First-principles data

AlBN<sub>2</sub> [R3m], -1.5% biaxial strain in the (0001) plane
functional: MS2
atomic volume: 8 Å3/atom

antifluorite diberyllium carbide, +1.5% biaxial strain in the (001) plane
functional: GW (G0W0@PBE)
calculated bandgap: 1.7 eV

SrMg<sub>2</sub>N<sub>2</sub> [P-3m1]
functional: PBEsol
elastic tensor component C<sub>13</sub>: 53.49 GPa
elastic tensor component C<sub>33</sub>: 185.2 GPa
elastic tensor component C<sub>44</sub>: 84.60 GPa
Poisson's ratio (Voigt–Reuss–Hill average): 0.202
polycrystalline longitudinal sound velocity: 7.190 km/s
speed of sound (shear waves, polycrystal): 4.396 km/s

AuCu3-type LaPd<sub>3</sub>, -3.6% biaxial strain in the (001) plane
functional: PBEsol
remark: without LO-TO splitting
ω<sub>max</sub>(Γ): 180 cm⁻¹